Calculated properties

an extra C atom in amorphous Ir45Ta55, mean over cells, at the most stable site by r2SCAN (remark: a learned potential made the glass) → minimum C–host separation 2.12 Å, nearest-neighbour count of C 6